Computed values

vdW-DF2 gives V2TiMoS8 [Pmm2, #25] a volume of 20.0 Å³/atom.